DFT results

1. Ni-Al compound NiAl (Pm3̄m), free-standing 1.29 nm thick (100) film, 9-atomic-layer slab, Al termination on both surfaces, ordered O overlayer adsorbed on the upper one at a coverage of 6.1 atoms/nm², 300 K, current ∥ [010], atomic-sphere projection: r2SCAN fraction of the ballistic conductance carried by layer 6 from the top (Ni) 19.0 %, fraction of the ballistic conductance carried by layer 7 from the top (Al) 1.9 %, fraction of the ballistic conductance carried by layer 8 from the top (Ni) 20.3 %, fraction of the ballistic conductance carried by layer 9 from the top (Al) 3.1 %
2. W (Im-3m), free-standing 0.67 nm thick (110) film, 3 atomic layers, with 7 N atoms/nm² adsorbed in an ordered layer on the top face, 300 K, current along [1-1-1], by projection on atomic spheres: r2SCAN proportion of the total ballistic conductance G_bal in the nitrogen adlayer 4.0 %, relative contribution of atomic layer 1 from the top to the ballistic conductance 31.2 %, relative contribution of atomic layer 2 from the top to the ballistic conductance 22.5 %, relative contribution of atomic layer 3 from the top to the ballistic conductance 42.3 %
3. molybdenum phosphide (MoP) (P6̄m2), free-standing 0.92 nm diameter [10-10] nanowire, 26-atom Mo₁₃P₁₃ repeat unit, axial transport at 300 K, atomic-sphere projection: r2SCAN (remark: magnetic here, unlike the bulk, perhaps spuriously; functionals differ widely on its moments; very sensitive to the Fermi level) fraction of the ballistic conductance carried by undercoordinated atoms 77.0 %
4. NbAs (I41md), free-standing 0.81 nm diameter [100] nanowire, 10 atoms per repeat, as Nb5As5, 300 K, current along the wire, by projection on atomic spheres: r2SCAN (remark: very sensitive to the Fermi level) fraction of the ballistic conductance carried by undercoordinated atoms 86.0 %
5. nickel silicide (NiSi₂) (Fm3̄m), free-standing 0.62 nm thick (111) film, conduction along [101̄] at 300 K, partitioned by atomic-sphere projection weights, slab of 6 atomic layers cleaved to leave Si 0.78 Å above the underlying Ni plane on each face, ordered array of 8 N adatoms per nm² on the upper face: r2SCAN (remark: the adsorbed layer is unstable against desorbing as molecules) fraction of the ballistic conductance carried by layer 6 from the top (Si) 5.8 %
6. Co-Al compound CoAl (Pm3̄m), free-standing 2.99 nm thick (110) film, 15 ML, T = 300 K, I ∥ [001], atomic-sphere projection: PBEsol layer-resolved ballistic conductance fraction (layer 7 from the top, mixed Al–Co plane) 5.5 %, layer-resolved ballistic conductance fraction (layer 8 from the top, mixed Al–Co plane) 5.7 %
7. tungsten carbide (WC) (P6̄m2), free-standing 1.19 nm diameter [10-10] nanowire, 54-atom W₂₇C₂₇ repeat unit, axial transport at 300 K, atomic-sphere projection: r2SCAN (remark: magnetic here, unlike the bulk, perhaps spuriously; the k-mesh may miscount a channel) fraction of the ballistic conductance carried by undercoordinated atoms 69.0 %
8. Ag (Fm3̄m), free-standing 4.03 nm thick (111) film, 17 ML, T = 300 K, I ∥ [101̄], atomic-sphere projection: r2SCAN relative contribution of atomic layer 7 from the top to the ballistic conductance 5.9 %, relative contribution of atomic layer 8 from the top to the ballistic conductance 5.9 %, relative contribution of atomic layer 9 from the top to the ballistic conductance 5.9 %
9. Ru-Al compound RuAl (Pm3̄m), free-standing 0.82 nm diameter [100] nanowire, 12-atom Al₆Ru₆ repeat unit, axial transport at 300 K, atomic-sphere projection: r2SCAN (remark: magnetic here, unlike the bulk, perhaps spuriously; functionals differ widely on its moments) fraction of the ballistic conductance carried by undercoordinated atoms 83.0 %
10. Cu (Fm-3m), free-standing 3.93 nm thick (100) film, 22 atomic layers, 300 K, current along [011], by projection on atomic spheres: r2SCAN relative contribution of atomic layer 1 from the top to the ballistic conductance 4.2 %, relative contribution of atomic layer 2 from the top to the ballistic conductance 4.4 %, relative contribution of atomic layer 3 from the top to the ballistic conductance 4.6 %, relative contribution of atomic layer 4 from the top to the ballistic conductance 4.7 %, relative contribution of atomic layer 5 from the top to the ballistic conductance 4.6 %, relative contribution of atomic layer 6 from the top to the ballistic conductance 4.6 %
11. nickel silicide (NiSi) (Pnma), free-standing 0.5 nm thick (010) film, 3 ML, T = 300 K, I ∥ [100], atomic-sphere projection: r2SCAN layer-resolved ballistic conductance fraction (layer 1 from the top, mixed Ni–Si plane) 36.1 %, layer-resolved ballistic conductance fraction (layer 2 from the top, mixed Ni–Si plane) 27.7 %
12. Cu-Al compound CuAl₂ (I4/mcm), free-standing 3.96 nm thick (110) film, 37 atomic layers, symmetric Al termination, as-cut d_12 = 1.35 Å to the subsurface Al layer, T = 300 K, I ∥ [001], atomic-sphere projection: r2SCAN fraction of the ballistic conductance carried by layer 1 from the top (Al) 2.5 %, fraction of the ballistic conductance carried by layer 2 from the top (Al) 1.1 %, fraction of the ballistic conductance carried by layer 3 from the top (Cu) 6.1 %, fraction of the ballistic conductance carried by layer 4 from the top (Al) 1.1 %, fraction of the ballistic conductance carried by layer 5 from the top (Al) 2.3 %, fraction of the ballistic conductance carried by layer 6 from the top (Al) 1.2 %
13. Ta (Im3̄m), free-standing 0.48 nm thick (111) film, 5 ML, T = 300 K, I ∥ [101̄], atomic-sphere projection: r2SCAN (remark: magnetic here, unlike the bulk, perhaps spuriously; functionals differ widely on its moments) relative contribution of atomic layer 1 from the top to the ballistic conductance 22.0 %, relative contribution of atomic layer 2 from the top to the ballistic conductance 20.2 %, relative contribution of atomic layer 3 from the top to the ballistic conductance 15.5 %
14. niobium phosphide (NbP) (I4₁md), free-standing 1.25 nm diameter [110] nanowire, 36-atom Nb₁₈P₁₈ repeat unit, axial transport at 300 K, atomic-sphere projection: r2SCAN (remark: partly reconstructed from the ideal cut; magnetic here, unlike the bulk, perhaps spuriously; functionals differ widely on its moments; its moments gain little, and may vanish with more k-points; the k-mesh may miscount a channel) fraction of the ballistic conductance carried by undercoordinated atoms 65.0 %
15. cobalt silicide (CoSi) (P2₁3), free-standing 1.31 nm thick (100) film, thickness: 24 atomic layers, termination on both faces: Co/Si cut 0.87 Å above the next Co/Si layer, temperature: 300 K, current direction: more conductive in-plane <100>, projection: atomic spheres: r2SCAN (remark: magnetic here, unlike the bulk, perhaps spuriously; functionals differ widely on its moments) fraction of the ballistic conductance carried by layer 13 from the top (Co) 4.6 %, fraction of the ballistic conductance carried by layer 14 from the top (Si) 0.4 %, fraction of the ballistic conductance carried by layer 15 from the top (Si) 0.4 %, fraction of the ballistic conductance carried by layer 16 from the top (Co) 7.3 %, fraction of the ballistic conductance carried by layer 17 from the top (Co) 8.9 %, fraction of the ballistic conductance carried by layer 18 from the top (Si) 0.6 %
16. Mo (Im-3m), free-standing 2.28 nm thick (111) film, 25 atomic layers, 300 K, current along [10-1], by projection on atomic spheres: r2SCAN relative contribution of atomic layer 1 from the top to the ballistic conductance 5.2 %, relative contribution of atomic layer 2 from the top to the ballistic conductance 3.5 %, relative contribution of atomic layer 3 from the top to the ballistic conductance 5.1 %, relative contribution of atomic layer 4 from the top to the ballistic conductance 3.4 %, relative contribution of atomic layer 5 from the top to the ballistic conductance 3.3 %, relative contribution of atomic layer 6 from the top to the ballistic conductance 4.1 %
17. CoSi2 (Fm-3m), free-standing 1.84 nm thick (111) film, 18 atomic layers, both faces Si-terminated and cut 0.77 Å above the next Co layer, with 8.2 F atoms/nm² adsorbed in an ordered layer on the top face, 300 K, current along [10-1], by projection on atomic spheres: r2SCAN (remark: partly reconstructed from the ideal cut) fraction of the ballistic conductance carried by layer 12 from the top (Si) 1.8 %, fraction of the ballistic conductance carried by layer 13 from the top (Si) 2.0 %, fraction of the ballistic conductance carried by layer 14 from the top (Co) 14.5 %, fraction of the ballistic conductance carried by layer 15 from the top (Si) 1.9 %, fraction of the ballistic conductance carried by layer 16 from the top (Si) 2.4 %, fraction of the ballistic conductance carried by layer 17 from the top (Co) 18.0 %
18. Ir (Fm3̄m), free-standing 2.22 nm thick (111) film, 10 ML, T = 300 K, I ∥ [101̄], atomic-sphere projection: r2SCAN relative contribution of atomic layer 1 from the top to the ballistic conductance 12.3 %, relative contribution of atomic layer 2 from the top to the ballistic conductance 10.3 %, relative contribution of atomic layer 3 from the top to the ballistic conductance 8.9 %, relative contribution of atomic layer 4 from the top to the ballistic conductance 9.1 %, relative contribution of atomic layer 5 from the top to the ballistic conductance 9.5 %
19. tantalum nitride (TaN) (P6̄m2), free-standing 0.72 nm thick (0001) film, 5-atomic-layer slab, Ta termination on both surfaces, ordered N overlayer adsorbed on the upper one at a coverage of 6.7 atoms/nm², 300 K, current ∥ [112̄0], atomic-sphere projection: r2SCAN proportion of the total ballistic conductance G_bal in the nitrogen adlayer 5.8 %, fraction of the ballistic conductance carried by layer 1 from the top (Ta) 26.4 %, fraction of the ballistic conductance carried by layer 2 from the top (N) 1.5 %, fraction of the ballistic conductance carried by layer 3 from the top (Ta) 7.4 %, fraction of the ballistic conductance carried by layer 4 from the top (N) 2.3 %, fraction of the ballistic conductance carried by layer 5 from the top (Ta) 56.6 %
20. Al (Fm-3m), free-standing 0.42 nm thick (110) film, 3 atomic layers, 300 K, current along [1-10], by projection on atomic spheres: r2SCAN relative contribution of atomic layer 1 from the top to the ballistic conductance 34.3 %, relative contribution of atomic layer 2 from the top to the ballistic conductance 31.4 %
21. molybdenum silicide (MoSi₂) (I4/mmm), free-standing 1.17 nm thick (001) film, conduction along [010] at 300 K, partitioned by atomic-sphere projection weights, slab of 9 atomic layers cleaved to leave Si 1.29 Å above the underlying Mo plane on each face, ordered array of 9.7 H adatoms per nm² on the upper face: r2SCAN fraction of the ballistic conductance carried by layer 6 from the top (Si) 1.0 %, fraction of the ballistic conductance carried by layer 7 from the top (Si) 0.7 %, fraction of the ballistic conductance carried by layer 8 from the top (Mo) 24.2 %, fraction of the ballistic conductance carried by layer 9 from the top (Si) 7.9 %
22. iridium silicide (IrSi) (Pnma), free-standing 1.11 nm thick (100) film, 12 atomic layers thick, Si surface and Ir subsurface layers 1.00 Å apart on each side before relaxation, [010] transport at 300 K, resolved by projection onto atom-centered spheres: r2SCAN fraction of the ballistic conductance carried by layer 1 from the top (Si) 1.6 %, fraction of the ballistic conductance carried by layer 2 from the top (Ir) 23.6 %, fraction of the ballistic conductance carried by layer 3 from the top (Si) 1.1 %, fraction of the ballistic conductance carried by layer 4 from the top (Si) 1.2 %, fraction of the ballistic conductance carried by layer 5 from the top (Ir) 21.6 %, fraction of the ballistic conductance carried by layer 6 from the top (Si) 1.0 %
23. Ru (P63/mmc), free-standing 1.17 nm thick (10-10) film, 10 atomic layers, both faces Ru-terminated and cut 0.78 Å above the next layer, with 8.7 N atoms/nm² adsorbed in an ordered layer on the top face, 300 K, current along [1-210], by projection on atomic spheres: r2SCAN (remark: magnetic here, unlike the bulk, perhaps spuriously; functionals differ widely on its moments) relative contribution of atomic layer 6 from the top to the ballistic conductance 8.6 %, relative contribution of atomic layer 7 from the top to the ballistic conductance 8.5 %, relative contribution of atomic layer 8 from the top to the ballistic conductance 9.9 %, relative contribution of atomic layer 9 from the top to the ballistic conductance 11.7 %, relative contribution of atomic layer 10 from the top to the ballistic conductance 11.4 %
24. Rh-Al compound RhAl (Pm3̄m), free-standing 2.95 nm thick (110) film, 14 ML, T = 300 K, I ∥ [001], atomic-sphere projection: r2SCAN layer-resolved ballistic conductance fraction (layer 7 from the top, mixed Al–Rh plane) 6.3 %
25. Ir-Al compound IrAl (Pm3̄m), free-standing 2.33 nm thick (110) film, 11 ML, T = 300 K, I ∥ [001], atomic-sphere projection: r2SCAN layer-resolved ballistic conductance fraction (layer 1 from the top, mixed Al–Ir plane) 17.2 %, layer-resolved ballistic conductance fraction (layer 2 from the top, mixed Al–Ir plane) 11.0 %, layer-resolved ballistic conductance fraction (layer 3 from the top, mixed Al–Ir plane) 7.5 %, layer-resolved ballistic conductance fraction (layer 4 from the top, mixed Al–Ir plane) 5.7 %, layer-resolved ballistic conductance fraction (layer 5 from the top, mixed Al–Ir plane) 5.7 %, layer-resolved ballistic conductance fraction (layer 6 from the top, mixed Al–Ir plane) 5.9 %